DFT results

compound; space group; case; functional; substitution energy [eV]
hexagonal TaWS4; P-6m2, no. 187; vanadium atom occupying a Ta lattice site, 1 of 4 replaced; PBE+D3(BJ); 0.48